Simulation summary

Within GGA-PBEsol, the Σ65 (740)[001] symmetric tilt grain boundary in fcc Cu (remark: not checked against measurements) is found to have a work of separation of 3.04 J/m^2.
Within GGA-PBEsol, a (11-25) twin boundary in TaN with the WC structure (remark: not checked against measurements) is found to have a work of separation of 4.23 J/m^2.
Rh (fcc) Σ=3 symmetric tilt GB, GB plane (111), rotation axis [1-10] was studied in GGA-PBEsol (remark: not checked against measurements), where its work of separation equals 4.78 J/m^2.
Within r²SCAN, the W/W via interface, bcc (110) on both sides, with 3.5 O atoms/nm² at the interface (listed from the bottom up, close-packed rows parallel) (remark: this method missed its lab check; an idealized interface; the parted faces rebuild) is found to have a W_sep at the weakest cut of 5.27 J/m^2.
the Σ17 (223)[1-10] symmetric tilt grain boundary in diamond-structure silicon was studied in r²SCAN (remark: not checked against measurements; a lower structure may exist; the cut leaves faces that lie above the crystal's plain ones; may depend on the cell's size), where its work of separation equals 2.72 J/m^2.
Within r²SCAN, the Σ27 (115)[1-10] symmetric tilt grain boundary in fcc Ir (remark: not checked against measurements) is found to have a work of separation of 4.70 J/m^2.
the Σ5 (001) twist grain boundary in rock-salt MgO was studied in GGA-PBEsol (remark: not checked against measurements; the cut leaves faces that lie above the crystal's plain ones), where its work of separation equals 1.08 J/m^2.
the Σ3 [1-10] asymmetric tilt grain boundary with boundary planes (77-2) and (1 1 10) in bcc Mo was studied in RPBE (remark: not checked against measurements), where its work of separation equals 4.45 J/m^2.
the Σ37 (610)[001] symmetric tilt grain boundary in CsCl-type NiAl was studied in GGA-PBEsol (remark: not checked against measurements), where its work of separation equals 3.95 J/m^2.
fcc silver bicrystal with a Σ3 [1-10] asymmetric tilt boundary joining (771) and (113) planes was studied in r²SCAN (remark: not checked against measurements), where its work of separation equals 1.89 J/m^2.
Within RPBE, the Σ17 [1-10] symmetric tilt boundary with (223) boundary planes in CsCl-type RuAl (remark: not checked against measurements) is found to have a work of separation of 3.58 J/m^2.
Within GGA-PBEsol, the L1_2 Al3Sc(111) homojunction at an interfacial O coverage of 27.7 atoms nm⁻² (listed from the bottom up, close-packed rows parallel, the two leads aligned) (remark: the same calculation in r2SCAN missed its lab check; an idealized interface; the parted faces rebuild; a lower structure may exist) is found to have a W_sep at the weakest cut of 2.46 J/m^2.
Within r²SCAN, the (21-34) twin interface in Ti (hcp) (remark: not checked against measurements; r2SCAN puts another bulk phase lower; the boundary is a wide layer) is found to have a work of separation of 3.43 J/m^2.
Within r²SCAN, the Σ61 (954)[-111] symmetric tilt grain boundary in fcc Al (remark: not checked against measurements) is found to have a work of separation of 1.54 J/m^2.
Within GGA-PBEsol, the (411) twin/matrix interface in β-Sn (remark: not checked against measurements) is found to have a work of separation of 0.96 J/m^2.
Within r²SCAN, the Σ9 (7 7 10)/(-1 -1 14)[1-10] asymmetric tilt grain boundary in bcc Ta (remark: not checked against measurements; the work of separation may be too high; may not be converged; may depend on the cell's size) is found to have a work of separation of 4.50 J/m^2.
Within r²SCAN, the (105)[010] symmetric tilt grain boundary in MoSi2 with the C11b structure (remark: not checked against measurements) is found to have a work of separation of 3.36 J/m^2.
Within RPBE, the Σ3 (771)/(113)[1-10] asymmetric tilt grain boundary in rock-salt TiN (remark: not checked against measurements; the cut leaves faces that lie above the crystal's plain ones) is found to have a work of separation of 3.46 J/m^2.
Within RPBE, the (10-14)[1-210] symmetric tilt grain boundary in hcp Hf (remark: not checked against measurements; may depend on the cell's size) is found to have a work of separation of 2.75 J/m^2.
Within GGA-PBEsol, 15.6 O atoms per nm² between two hcp Ru(10-10) crystals (listed from the bottom up, close-packed rows parallel) (remark: the same calculation in r2SCAN missed its lab check; an idealized interface) is found to have a W_sep at the weakest cut of 1.69 J/m^2.
Within r²SCAN, the (-112) twin boundary in β-Ga2O3 (remark: not checked against measurements) is found to have a work of separation of 1.60 J/m^2.